rev-vdW-DF2 gives SiH2Cl adsorbed on Si-terminated NbSi2(10-12) precovered with 16.9 Nb per nm² (1.53 nm² cell) (remark: the surface itself rearranges; the layer rearranges into a lower form than its reference; an adsorbed state may be short-lived; the layer is metastable) a shortest bond from adsorbate Si to surface Nb of 2.55 Å, a shortest bond from adsorbate H to surface Nb of 2.08 Å, a shortest bond from adsorbate Cl to surface Nb of 2.52 Å, a longest Si-H bond length within the adsorbate of 1.61 Å and a Si-Cl bond length within the adsorbate of 2.32 Å.